Calculated properties

1. O vacancy–F complex near the amorphous Al₂O₃/bixbyite In₂O₃(001) interface, 0.0 Å inside the bixbyite In₂O₃ layer, measured from interface 1: hybrid DFT (HSE06) (remark: one site in one model; shallow levels aren't counted) q (stable for all EF in the bixbyite In₂O₃ gap) 1 e